{"compound": "C1 Si1", "space_group": "P-6m2, no. 187", "method": "PBE", "ρ_calc [g/cm^3]": 3.627, "⟨dNN⟩ [Å]": 2.098, "lattice constant a [Å]": 2.871, "lattice constant c [Å]": 2.573, "minimum Si–neighbor distance d_min [Å]": 2.098, "experiment": "C1 Si1 (phase not stated): density 3.2 g/cm³ (fibre)"}
{"compound": "Al1 B5 N6", "space_group": "Amm2, no. 38", "method": "PBE+D3(BJ)", "remark": "doubtful", "hole effective mass mh* harmonically averaged over directions [mₑ]": 1.125}